Within GGA-PBE, a sheet of SnGeBi2Sb2Te8 is found to have an E_mix (reference: SnBiSbTe4 and GeBiSbTe4 sheets of the same type) of 2.644 meV atom⁻¹.